DFT results

According to r2SCAN+rVV10, TlSbTe$_{2}$ (R$\bar{3}$m) has a crystal density of 7.29 g/cm³, an E$_{hull}$ (compound itself excluded from the hull) of 43 meV/atom, a cohesive energy (E$_{coh}$) of 2.74 eV atom⁻¹ and a density of states at the Fermi level of 0.08 per eV per atom.
According to r2SCAN meta-GGA, a (201) slab of niobium iron carbide (NbFe$_{2}$C$_{2}$) (P$\bar{3}$m1) has a work function Φ of 3.50 eV.